First-principles data

According to linear response in LDA, Y2Pd7Al12 [P-6] has a largest Stoner product of 0.27.